Computed values

At the r2SCAN+rVV10 with HSE06 band edges level, the Ag (110) (Fm-3m)/InN (11-20) (P63mc) interface (remark: this method failed a lab check: a barrier's change between two metals on one substrate) shows a φBn of -0.488 eV and a φBp of 1.17 eV. At the r2SCAN+rVV10 level, the LaSeF (0001) (P63/mmc)/CaSO4 (100) (Cmcm) interface shows a work of interfacial separation of 0.454 J m-2, a shortest interatomic distance across the interface of 2.12 Å and an interfacial dipole energy of -0.349 eV. According to r2SCAN+rVV10, I4/mmm WSi2(001) on Fm-3m Pb(100) has a work of interfacial separation of 1.83 J m-2, a shortest interatomic distance across the interface of 2.71 Å and a contact potential across the interface of 0.863 eV. At the r2SCAN+rVV10 with HSE06 band edges level, the monolayer MoSe2/Mg (0001) interface (remark: this method failed a lab check: a barrier's change between two contacts, against spectra) shows a φBn of 0.584 eV and a φBp of 1.22 eV. According to r2SCAN meta-GGA, CaRhIn4 (Pmma, no. 51) has a ρ of 7.24 g cm⁻³, an energy relative to competing phases of -6 meV atom⁻¹, an atomization energy per atom of 3.38 eV/atom and an electronic density of states at the Fermi level N(EF) of 0.21 per eV per atom. At the r2SCAN+rVV10 level, the Sn (100) (I41/amd)/Ni2Ge (001) (Pnma) interface shows a work of interfacial separation of 2.95 J m-2, a shortest interatomic distance across the interface of 2.47 Å and a contact potential across the interface of -0.665 eV. At the HSE06 with spin–orbit coupling level, the junction between AlxGa1−xN (x = 0.4375) and AlxGa1−xN (x = 0.75), coherently strained to (0001)-oriented AlN (remark: this method failed a lab check: barrier for holes) shows a VBO (Al0.4375Ga0.5625N relative to Al0.75Ga0.25N) of 0.350 eV. At the r2SCAN+rVV10 level, the ScF3 (110) (Pm-3m)/CdS (110) (F-43m) interface shows a work of interfacial separation of 0.863 J m-2, a shortest interatomic distance across the interface of 2.36 Å and an interfacial dipole energy of 1.82 eV. At the r2SCAN+rVV10 level, the CuS2 (100) (Pa-3)/PtSi (100) (Pnma) interface shows a work of interfacial separation of 1.49 J m-2, a shortest interatomic distance across the interface of 2.15 Å and a contact potential across the interface of 0.249 eV. According to r2SCAN+rVV10, the MoSi2 (001) (I4/mmm)/CaO2 (001) (I4/mmm) interface (remark: this method failed a lab check: work of separation) has a work of interfacial separation of 4.59 J m-2. At the r2SCAN+rVV10 level, the HfB2 (10-11) (P6/mmm)/Ga2O3 (0001) (R-3c) interface (remark: this method failed a lab check: work of separation) shows a work of interfacial separation of 2.00 J m-2. According to r2SCAN+rVV10, In5P3S3 (Cm, no. 8) has a net magnetization of 0.00 μ_B/atom. At the a dielectric-dependent hybrid with spin–orbit coupling level, the junction between La0.5Y0.5Al0.25Sc0.75O3 and KxAg1−xNbO3 (x = 0.5), coherently strained to (001)-oriented LaAl0.75Sc0.25O3 (remark: this method failed a lab check: barrier for electrons) shows a CBO (K0.5Ag0.5NbO3 relative to La0.5Y0.5Al0.25Sc0.75O3) of -3.42 eV. At the HSE06 with spin–orbit coupling level, the junction between InxGa1−xAs (x = 0.625) and AlAs1−xSbx (x = 0.5625), coherently strained to (001)-oriented InP shows a CBO (AlAs0.4375Sb0.5625 relative to In0.625Ga0.375As) of 0.974 eV, a VBO (In0.625Ga0.375As relative to AlAs0.4375Sb0.5625) of -0.0304 eV, a calculated bandgap of In0.625Ga0.375As of 0.536 eV and a calculated bandgap of AlAs0.4375Sb0.5625 of 1.48 eV. According to r2SCAN+rVV10 with HSE06 band edges, a CdBr2/GaS heterobilayer has a CBO (CdBr2 relative to GaS) of -0.00845 eV. According to HSE06 hybrid DFT, Ga4SnO8 (C2/m, no. 12) has a minimum direct CB1–CB2 splitting near the CBM (HSE06, up to 5 eV) of 2.95 eV. According to r2SCAN+rVV10, the LuMg (100) (Pm-3m)/Au (100) (Fm-3m) interface, fit 4 has a work of interfacial separation of 4.45 J m-2, a shortest interatomic distance across the interface of 2.76 Å and a contact potential across the interface of -1.86 eV. At the r2SCAN meta-GGA level, a Pt2Ge/In2AsP (001) stack shows an interfacial energy of 0.134 J m-2. According to HSE06 with spin–orbit coupling, Hg0.5Cd0.5S/Hg0.1875Cd0.1875Mg0.625S0.9375Te0.0625 on Hg0.5Cd0.5S(001) has a CBO (Hg0.1875Cd0.1875Mg0.625S0.9375Te0.0625 relative to Hg0.5Cd0.5S) of 0.978 eV, a VBO (Hg0.5Cd0.5S relative to Hg0.1875Cd0.1875Mg0.625S0.9375Te0.0625) of 0.234 eV, a calculated bandgap of Hg0.5Cd0.5S of 1.16 eV and a calculated bandgap of Hg0.1875Cd0.1875Mg0.625S0.9375Te0.0625 of 2.37 eV. At the r2SCAN+rVV10 with HSE06 band edges level, the CaSnO3 (01-12) (R-3)/GaP (110) (F-43m) heterointerface shows a VBO (CaSnO3 relative to GaP) of -2.95 eV and a CBO (CaSnO3 relative to GaP) of -0.360 eV. At the HSE06 with spin–orbit coupling level, Zn0.1875Cd0.8125S/Al0.1875Ga0.8125As on Al0.1875Ga0.8125As(110) shows a VBO (Zn0.1875Cd0.8125S relative to Al0.1875Ga0.8125As) of -1.35 eV, a calculated bandgap of Zn0.1875Cd0.8125S of 2.23 eV and a calculated bandgap of Al0.1875Ga0.8125As of 1.53 eV. At the r2SCAN+rVV10 level, Fm-3m Cs2PbCl6(111) on Cmc21 Ag2GeS3(100) shows a work of interfacial separation of 0.220 J m-2, a shortest interatomic distance across the interface of 3.08 Å and an interfacial dipole energy of -0.274 eV. At the r2SCAN meta-GGA level, Sr on GaSb(110) shows an interfacial energy of -2.63 J m-2. At the r2SCAN+rVV10 level, the VRh3 (110) (Pm-3m)/La2Si2O7 (011) (P21/c) interface shows a shortest interatomic distance across the interface of 1.90 Å and an interfacial dipole energy of 3.01 eV.